Simulation summary

formula, system, functional, remark, result
the reaction Si2Cl6* → 2 SiCl3* on Si-terminated NbSi2(10-12) precovered with 5.2 Br per nm², 1.53 nm² cell, harmonic transition-state theory on RPBE//rev-vdW-DF2, "the surface itself rearranges; the barrier may be too low, as DFT didn't follow the whole path; may be too fast, as any rise to the separated fragments isn't counted; the reactant is unbound in this method, so this means little", log10 k_f(200 °C) in s⁻¹ -8.8; log10 k_f(300 °C) in s⁻¹ -5.1; log10 k_f(400 °C) in s⁻¹ -2.5
CH₃OH* → CH₂OH* + H* on Ru(101̄5) precovered with 0.6 cymene nm⁻², "1.69 nm² cell, cymene: p-cymene", harmonic transition-state theory on r2SCAN+rVV10//rev-vdW-DF2, the same calculation in rev-vdW-DF2 missed its lab check on clean surfaces' barriers; the search may have missed a lower arrangement of the layer, "log10 k_f(200 °C) in s⁻¹ 10.2; log10 k_f(300 °C) in s⁻¹ 10.5; log10 k_f(400 °C) in s⁻¹ 10.7; lg(k_rev/s⁻¹) at 300 °C, site-normalised, unit coverages 3.7"
the reaction CH3CHCHC(CH3)O* → CH3CCHC(CH3)O* + H* on Al/Cu-terminated θ-CuAl2(101), -, harmonic transition-state theory on RPBE//rev-vdW-DF2, -, log10 k_f(200 °C) in s⁻¹ 2.3; log10 k_f(300 °C) in s⁻¹ 4.3; log10 k_f(400 °C) in s⁻¹ 5.7; log10 of the probability of reaction per surface impingement from the gas at 300 °C -10.0
F elimination from adsorbed PtF₆ to adsorbed PtF₅ on Si-terminated PtSi(011) (lattice axes b < a < c) carrying 17.7 Pt/nm², 1.58 nm² cell, harmonic transition-state theory on RPBE//rev-vdW-DF2, "may be too fast, as any rise to the separated fragments isn't counted", log10 k_f(200 °C) in s⁻¹ 2.0; log10 k_f(300 °C) in s⁻¹ 3.9; log10 k_f(400 °C) in s⁻¹ 5.2; log10 of the probability of reaction per surface impingement from the gas at 300 °C 0.0
"H loss from cyclo[C(CH₂CH₃)CH₂CH₂CH₂CH]* to the surface, giving cyclo[C(CH₂CH₃)CH₂CH₂CHCH]* + H*, on Al/Ru-terminated RuAl(110)", -, harmonic transition-state theory on optB88-vdW//rev-vdW-DF2, the same calculation in rev-vdW-DF2 missed its lab check on barriers, "log10 k_f(200 °C) in s⁻¹ 9.7; log10 k_f(300 °C) in s⁻¹ 10.3; log10 k_f(400 °C) in s⁻¹ 10.8; lg(k_rev/s⁻¹) at 300 °C, site-normalised, unit coverages 6.7; log10 of the probability of reaction per surface impingement from the gas at 300 °C 0.0"
reaction Ir(C2H4)2(Cp)* → Ir(C2H4)2* + (Cp)* on Ir(100), -, harmonic transition-state theory on RPBE//rev-vdW-DF2, DFT didn't follow the whole path, log10 k_f(200 °C) in s⁻¹ 10.6; log10 k_f(300 °C) in s⁻¹ 10.9; log10 k_f(400 °C) in s⁻¹ 11.1; log10 of the probability of reaction per surface impingement from the gas at 300 °C -7.5
the reaction SiF3CH3* → CH3* + SiF3* on Ni/Si-terminated NiSi(010) (axes b < a < c), -, harmonic transition-state theory on rev-vdW-DF2, "this method missed its lab check on barriers; only an estimate, as no saddle converged", "log10 k_f(200 °C) in s⁻¹ 1.2; log10 k_f(300 °C) in s⁻¹ 2.9; log10 k_f(400 °C) in s⁻¹ 4.1; lg(k_rev/s⁻¹) at 300 °C, site-normalised, unit coverages -1.8; log10 of the probability of reaction per surface impingement from the gas at 300 °C -10.5"
the reaction HfCp2Cl* → HfCp2* + Cl* on Si-terminated HfSi(210) (axes b < c < a), -, harmonic transition-state theory on r2SCAN+rVV10//rev-vdW-DF2, the same calculation in rev-vdW-DF2 missed its lab check on barriers, "log10 k_f(200 °C) in s⁻¹ 4.6; log10 k_f(300 °C) in s⁻¹ 6.2; log10 k_f(400 °C) in s⁻¹ 7.3; lg(k_rev/s⁻¹) at 300 °C, site-normalised, unit coverages 13.1"
reaction Ni(Me-amd)2* → Ni(Me-amd)* + Me-amd* on Al/Ni-terminated NiAl(110) precovered with 4.9 CN per nm², "1.64 nm² cell, Me-amd: N,N'-dimethylacetamidinate", harmonic transition-state theory on r2SCAN+rVV10//rev-vdW-DF2, "the same calculation in rev-vdW-DF2 missed its lab check on clean surfaces' barriers; the saddle has no imaginary mode on a rigid slab; the barrier may be too low, as DFT didn't follow the whole path", log10 k_f(200 °C) in s⁻¹ 4.9; log10 k_f(300 °C) in s⁻¹ 6.3; log10 k_f(400 °C) in s⁻¹ 7.3; decadic logarithm of the reactive sticking coefficient at 300 °C in the absence of blocking by the layer 0.0
reaction TiBr4* → TiBr3* + Br* on Al-terminated γ-TiAl(110) precovered with 6.6 C2H5 per nm², 1.37 nm² cell, harmonic transition-state theory on rev-vdW-DF2, "this method missed its lab check on clean surfaces' barriers; the surface itself rearranges; the program warned about an electronic state; the barrier may be too high, as the path starts above the reactants' lowest state; the layer rearranges into a higher form than its reference, and a lower one may exist; may include a further rebuilding of the surface; may be too fast, as any rise to the separated fragments isn't counted", log10 k_f(200 °C) in s⁻¹ -9.5; log10 k_f(300 °C) in s⁻¹ -5.7; log10 k_f(400 °C) in s⁻¹ -3.0
(CH₃)₂NNH₂(ads) → N(CH₃)₂(ads) + NH₂(ads) on Cp-precovered Rh(111) (1.9 (Cp) per nm²), 1.57 nm² cell, harmonic transition-state theory on RPBE//rev-vdW-DF2, "may be too fast, as any rise to the separated fragments isn't counted; the reactant is unbound in this method, so this means little", log10 k_f(200 °C) in s⁻¹ 9.1; log10 k_f(300 °C) in s⁻¹ 9.7; log10 k_f(400 °C) in s⁻¹ 10.2
decomposition of *CH₃NC(CH₃)NCH₂ to *CH₃NC(CH₃)N and *CH₂ over ScSi(010) terminated by both Sc and Si (lattice constants c < a < b), -, harmonic transition-state theory on RPBE//rev-vdW-DF2, -, "log10 k_f(200 °C) in s⁻¹ 0.7; log10 k_f(300 °C) in s⁻¹ 3.0; log10 k_f(400 °C) in s⁻¹ 4.7; lg(k_rev/s⁻¹) at 300 °C, site-normalised, unit coverages -0.4; log10 of the probability of reaction per surface impingement from the gas at 300 °C 0.0"
decomposition of surface-bound CH₃CH(CH₃)OH to surface-bound CH₃CH(CH₃)O and hydrogen adatom on Pt(111), -, harmonic transition-state theory on RPBE//rev-vdW-DF2, "the reactant is unbound in this method, so this means little", log10 k_f(200 °C) in s⁻¹ 3.3; log10 k_f(300 °C) in s⁻¹ 4.8; log10 k_f(400 °C) in s⁻¹ 5.9
reaction Hf(N(CH3)2)3(NH2)(Cp)* → Hf(N(CH3)2)2(NH2)(Cp)* + N(CH3)2* on Hf/N-terminated HfN(100), -, harmonic transition-state theory on optB88-vdW//rev-vdW-DF2, the same calculation in rev-vdW-DF2 missed its lab check on barriers, "log10 k_f(200 °C) in s⁻¹ 8.7; log10 k_f(300 °C) in s⁻¹ 9.5; log10 k_f(400 °C) in s⁻¹ 10.1; lg(k_rev/s⁻¹) at 300 °C, site-normalised, unit coverages 2.5"
the reaction SiF3I* → SiF2I* + F* on Co/Si-terminated CoSi2(110), -, harmonic transition-state theory on r2SCAN+rVV10//rev-vdW-DF2, "the same calculation in rev-vdW-DF2 missed its lab check on barriers; the path may rise further; only an estimate, as no saddle converged", "log10 k_f(200 °C) in s⁻¹ 9.2; log10 k_f(300 °C) in s⁻¹ 9.7; log10 k_f(400 °C) in s⁻¹ 10.0; lg(k_rev/s⁻¹) at 300 °C, site-normalised, unit coverages 1.4; log10 of the probability of reaction per surface impingement from the gas at 300 °C -1.9"
"Cp–SiCl₂ bond breaking, cyclo[CH(SiCl₂)CHCHCHCH]* → (Cp)* + SiCl₂*, on Si/Ti-terminated C54 TiSi₂ (131) (lattice parameters a < b < c)", -, harmonic transition-state theory on rev-vdW-DF2, this method missed its lab check on barriers, "log10 k_f(200 °C) in s⁻¹ 5.7; log10 k_f(300 °C) in s⁻¹ 7.1; log10 k_f(400 °C) in s⁻¹ 8.1; lg(k_rev/s⁻¹) at 300 °C, site-normalised, unit coverages -4.2"